When the etch step (*CH2)SiF(CH3)2 + HF(g) + H2O(g) → *CH3 + H2O(g) + SiF2(CH3)2(g) (HF breaking the last Si-C back bond, with H2O as the proton's relay) on α-cristobalite SiO2(101) with 4.9 single silanols per nm² (1.63 nm² cell) is calculated with r2SCAN+rVV10, the newly formed C–H bond distance in the product state is 1.09 Å.